amorphous SiO2 surface with an OH density of 4.1 nm⁻², RuO4 adsorbed on a full inhibitor layer of trimethoxy(phenyl)silane (bound by SiPh(OMe)3 + H* → SiC8H11O2* + CH4O; 2.1 per nm²), less one molecule per cell,, 1.45 nm² cell, gas at 10 Pa / transition-state theory on optB88-vdW//r2SCAN+rVV10 (remark: not checked against measurements; one patch of a glass that a learned potential made; the reference layer relaxed to a lower form; the slab has a lower form; with estimated vibrations) / log10 of the equilibrium fractional coverage by the intact molecule, ignoring reactions (250 °C) -5.7
clean W(110), tetrakis(dimethylamido)hafnium adsorbed on a full inhibitor layer of hexanethiol (bound by HexSH → C6H13S* + ½ H2; 6.1 per nm²), less one molecule per cell,, 1.48 nm² cell, gas at 10 Pa / transition-state theory on optB88-vdW//r2SCAN+rVV10 (remark: not checked against measurements; the reference layer relaxed to a lower form; with estimated vibrations) / log10 of the equilibrium fractional coverage by the intact molecule, ignoring reactions (250 °C) -6.2
amorphous Si3N4 surface with 4.3 NH2 nm⁻² and 4.3 NH nm⁻², HfI4 adsorbed on a full inhibitor layer of butanal (bound by butanal → C4H8O*; 0.9 per nm²), 1.16 nm² cell, gas at 10 Pa / transition-state theory on rev-vdW-DF2//r2SCAN+rVV10 (remark: not checked against measurements; one patch of a glass that a learned potential made; the slab has a lower form; with estimated vibrations) / log10 of the equilibrium fractional coverage by the intact molecule, ignoring reactions (250 °C) -1.0